Compound; Space group; System; Theory; Remark; Result
monoclinic InCuF4; C2/m; -; PBEsol; -; shortest nearest-neighbor distance 1.931 Å
trigonal In2NAs; P3m1; -; r2SCAN; -; electronic density of states near the Fermi level (within about 0.4 eV) 0.150 states/eV per atom
CsCl-type cobalt monosilicide; -; -; PBEsol; doubtful; average electron speed at the Fermi level 2.425 10⁵ m/s
rhombohedral FeBi2ScO6; R3; substitutional manganese on the iron site, 1 of 4 replaced; PBEsol; not the ground state; "unit-cell edge length a 5.628 Å; lattice constant c 14.06 Å; average distance from the impurity site to the 6 nearest atoms 2.030 Å; change in cell volume per atom -0.214 %"
chalcopyrite silver gallium telluride; -; substitutional lead on the silver site, 1 of 8 replaced; PBEsol; -; energy of substitution 1.2 eV
trigonal Au6Cs4S5; P31m; neutral vacancy on the gold sublattice, 30 atoms/cell; PBE+D4; -; "calculated largest gap near EF 2.144 eV; calculated highest occupied to lowest unoccupied eigenvalue gap 0.052 eV"
hexagonal ReSTe; P63mc; two-dimensional (2D) nanosheet, 3-layer; PBE+D3(BJ); -; electronic density of states near the Fermi level (within about 0.2 eV) 0.800 states/eV per atom
Li8BC7; P-1; middle pair; r²SCAN+D3(BJ); -; "calculated largest gap near EF 2.571 eV; calculated highest occupied to lowest unoccupied eigenvalue gap 2.571 eV"